Simulation summary

| Compound | Space group | Method | Frequency increase Δω of the highest Raman mode on a linear contraction of 1% [cm⁻¹] |
|---|---|---|---|
| CoAl2Si2 | C2/m | r2SCAN | 19.5 |
| platinum digermanide | Pnnm, no. 58 | r2SCAN | 14.5 |
| Pr$_{3}$Ni$_{4}$Ge$_{4}$ | Immm, no. 71 | r2SCAN | 13.6 |
| ZrCo$_{2}$Si$_{2}$ | I4/mmm, no. 139 | PBEsol | 29.9 |